Simulation summary

1. an isolated pair of neutral Ge atoms, lowest electronic state found, relative to the separate atoms: scalar-relativistic CCSD(T) (remark: not checked against measurements) interaction energy (0.7 Å apart) 529.8 eV, interaction energy (0.8 Å apart) 297.4 eV, interaction energy (0.9 Å apart) 170.9 eV, interaction energy (1 Å apart) 102.1 eV, interaction energy (1.1 Å apart) 62.81 eV, interaction energy (1.2 Å apart) 39.23 eV
2. isolated Mn⁰–Y⁰ atom pair, lowest state found, referenced to the free atoms: scalar-relativistic PBE0 (remark: not checked against measurements) interaction energy (2 Å apart) 0.481 eV, interaction energy (2.2 Å apart) -0.023 eV
3. isolated Be⁰–Ni⁰ atom pair, lowest state found, referenced to the free atoms: scalar-relativistic CCSD(T) (remark: not checked against measurements) interaction energy (0.1 Å apart) 8025.5 eV, interaction energy (0.125 Å apart) 5603.8 eV, interaction energy (0.15 Å apart) 4092.4 eV, interaction energy (0.2 Å apart) 2349.5 eV, interaction energy (0.25 Å apart) 1439.8 eV, interaction energy (0.3 Å apart) 932.4 eV
4. an isolated pair of neutral Se and Ba atoms, lowest electronic state found, relative to the separate atoms: scalar-relativistic MP2 (remark: not checked against measurements) interaction energy (1.3 Å apart) 74.18 eV, interaction energy (1.4 Å apart) 50.37 eV, interaction energy (1.5 Å apart) 33.80 eV, interaction energy (1.6 Å apart) 22.69 eV, interaction energy (1.8 Å apart) 8.974 eV, interaction energy (2 Å apart) 1.926 eV
5. isolated Na⁰–Ge⁰ atom pair, lowest state found, referenced to the free atoms: scalar-relativistic Hartree-Fock (remark: not checked against measurements) interaction energy (1.6 Å apart) 6.703 eV, interaction energy (1.8 Å apart) 3.222 eV, interaction energy (2 Å apart) 1.160 eV, interaction energy (2.2 Å apart) 0.008 eV, interaction energy (2.4 Å apart) -0.577 eV
6. isolated Cd⁰–Tl⁰ atom pair, lowest state found, referenced to the free atoms: scalar-relativistic ωB97M-V (remark: not checked against measurements; lacks spin-orbit coupling, which matters here) interaction energy (2 Å apart) 5.145 eV, interaction energy (2.2 Å apart) 2.115 eV, interaction energy (2.4 Å apart) 0.745 eV, interaction energy (2.6 Å apart) 0.137 eV, interaction energy (2.8 Å apart) -0.116 eV
7. isolated Se⁰–Pb⁰ atom pair, lowest state found, referenced to the free atoms: scalar-relativistic r2SCAN (remark: not checked against measurements) interaction energy (0.8 Å apart) 629.0 eV, interaction energy (0.9 Å apart) 386.5 eV, interaction energy (1 Å apart) 240.4 eV
8. isolated V⁰–Os⁰ atom pair, lowest state found, referenced to the free atoms: scalar-relativistic r2SCAN (remark: not checked against measurements; r2SCAN's free V atom has a configuration that isn't the lowest in CCSD(T); lacks spin-orbit coupling, which matters here) interaction energy (1 Å apart) 125.8 eV, interaction energy (1.1 Å apart) 72.35 eV, interaction energy (1.2 Å apart) 40.23 eV, interaction energy (1.3 Å apart) 20.79 eV, interaction energy (1.4 Å apart) 9.233 eV, interaction energy (1.5 Å apart) 2.570 eV
9. isolated Al⁰–Te⁰ atom pair, lowest state found, referenced to the free atoms: scalar-relativistic Hartree-Fock (remark: not checked against measurements) interaction energy (0.5 Å apart) 1286.3 eV, interaction energy (0.6 Å apart) 762.4 eV, interaction energy (0.7 Å apart) 473.8 eV, interaction energy (0.8 Å apart) 290.8 eV, interaction energy (0.9 Å apart) 181.4 eV, interaction energy (1 Å apart) 117.1 eV
10. isolated Li⁰–Mn⁰ atom pair, lowest state found, referenced to the free atoms: scalar-relativistic PBE0 (remark: not checked against measurements) interaction energy (2.2 Å apart) 0.235 eV, interaction energy (2.4 Å apart) -0.022 eV
11. isolated Mo⁰–Hf⁰ atom pair, lowest state found, referenced to the free atoms: scalar-relativistic r2SCAN (remark: not checked against measurements) interaction energy (0.35 Å apart) 10130.1 eV, interaction energy (0.4 Å apart) 6936.9 eV, interaction energy (0.45 Å apart) 4861.1 eV, interaction energy (0.5 Å apart) 3418.3 eV, interaction energy (0.6 Å apart) 1787.3 eV, interaction energy (0.7 Å apart) 1010.6 eV
12. isolated Cd⁰–La⁰ atom pair, lowest state found, referenced to the free atoms: scalar-relativistic r2SCAN (remark: not checked against measurements; r2SCAN's free La atom has a configuration that isn't the lowest in CCSD(T)) interaction energy (1.1 Å apart) 182.1 eV, interaction energy (1.2 Å apart) 119.1 eV, interaction energy (1.3 Å apart) 79.94 eV, interaction energy (1.4 Å apart) 54.72 eV, interaction energy (1.5 Å apart) 37.98 eV, interaction energy (1.6 Å apart) 26.49 eV
13. isolated He⁰–Xe⁰ atom pair, lowest state found, referenced to the free atoms: scalar-relativistic Hartree-Fock (remark: the same calculation in r2SCAN missed its lab check on noble gases' repulsion below 80 eV) interaction energy (0.1 Å apart) 7223.2 eV, interaction energy (0.125 Å apart) 5006.1 eV, interaction energy (0.15 Å apart) 3672.1 eV, interaction energy (0.2 Å apart) 2200.5 eV, interaction energy (0.25 Å apart) 1416.3 eV, interaction energy (0.3 Å apart) 949.6 eV
14. isolated O⁰–V⁰ atom pair, lowest state found, referenced to the free atoms: scalar-relativistic PBE0 (remark: not checked against measurements) interaction energy (0.9 Å apart) 33.43 eV, interaction energy (1 Å apart) 16.80 eV, interaction energy (1.1 Å apart) 6.701 eV, interaction energy (1.2 Å apart) 0.426 eV, interaction energy (1.3 Å apart) -3.310 eV, interaction energy (1.4 Å apart) -5.305 eV
15. isolated Ag⁰–Os⁰ atom pair, lowest state found, referenced to the free atoms: scalar-relativistic ωB97M-V (remark: not checked against measurements) interaction energy (0.4 Å apart) 7974.1 eV, interaction energy (0.45 Å apart) 5514.0 eV, interaction energy (0.5 Å apart) 3917.1 eV, interaction energy (0.6 Å apart) 2131.5 eV, interaction energy (0.7 Å apart) 1221.1 eV, interaction energy (0.8 Å apart) 711.4 eV
16. isolated Cs⁰–Ta⁰ atom pair, lowest state found, referenced to the free atoms: scalar-relativistic ωB97M-V (remark: not checked against measurements) interaction energy (0.9 Å apart) 493.2 eV, interaction energy (1 Å apart) 318.0 eV, interaction energy (1.1 Å apart) 208.9 eV
17. isolated Mg⁰–Sc⁰ atom pair, lowest state found, referenced to the free atoms: scalar-relativistic CCSD(T) (remark: not checked against measurements) interaction energy (2 Å apart) 3.150 eV, interaction energy (2.2 Å apart) 1.915 eV
18. isolated Cr⁰–Pd⁰ atom pair, lowest state found, referenced to the free atoms: scalar-relativistic MP2 (remark: not checked against measurements) interaction energy (1.3 Å apart) 25.12 eV, interaction energy (1.4 Å apart) 14.97 eV, interaction energy (2 Å apart) -0.157 eV, interaction energy (2.2 Å apart) -0.631 eV
19. isolated H⁰–F⁰ atom pair, lowest state found, referenced to the free atoms: scalar-relativistic ωB97M-V (remark: not checked against measurements) interaction energy (0.05 Å apart) 1930.3 eV, interaction energy (0.07 Å apart) 1246.1 eV, interaction energy (0.1 Å apart) 759.7 eV, interaction energy (0.125 Å apart) 544.6 eV, interaction energy (0.15 Å apart) 406.5 eV, interaction energy (0.2 Å apart) 241.8 eV
20. isolated H⁰–B⁰ atom pair, lowest state found, referenced to the free atoms: scalar-relativistic LDA (remark: not checked against measurements) interaction energy (0.25 Å apart) 111.9 eV, interaction energy (0.3 Å apart) 79.94 eV, interaction energy (0.35 Å apart) 58.09 eV, interaction energy (0.4 Å apart) 42.44 eV, interaction energy (0.45 Å apart) 30.92 eV, interaction energy (0.5 Å apart) 22.32 eV
21. isolated Al⁰–Nb⁰ atom pair, lowest state found, referenced to the free atoms: scalar-relativistic LDA (remark: not checked against measurements) interaction energy (0.5 Å apart) 1054.6 eV, interaction energy (0.6 Å apart) 586.5 eV, interaction energy (0.7 Å apart) 354.1 eV, interaction energy (0.8 Å apart) 228.7 eV, interaction energy (0.9 Å apart) 152.5 eV, interaction energy (1 Å apart) 101.5 eV
22. isolated C⁰–Ar⁰ atom pair, lowest state found, referenced to the free atoms: scalar-relativistic r2SCAN (remark: not checked against measurements) interaction energy (0.8 Å apart) 74.22 eV, interaction energy (0.9 Å apart) 44.17 eV, interaction energy (1 Å apart) 26.36 eV, interaction energy (1.1 Å apart) 15.91 eV, interaction energy (1.2 Å apart) 9.757 eV, interaction energy (1.3 Å apart) 6.104 eV
23. isolated Se⁰–Os⁰ atom pair, lowest state found, referenced to the free atoms: scalar-relativistic r2SCAN (remark: not checked against measurements; lacks spin-orbit coupling, which matters here) interaction energy (1.8 Å apart) -0.417 eV, interaction energy (2 Å apart) -3.333 eV
24. isolated Cr⁰–In⁰ atom pair, lowest state found, referenced to the free atoms: scalar-relativistic PBE0 (remark: not checked against measurements) interaction energy (0.25 Å apart) 11881.0 eV, interaction energy (0.3 Å apart) 7632.8 eV, interaction energy (0.35 Å apart) 5137.3 eV, interaction energy (0.4 Å apart) 3588.6 eV, interaction energy (0.45 Å apart) 2591.1 eV, interaction energy (0.5 Å apart) 1919.9 eV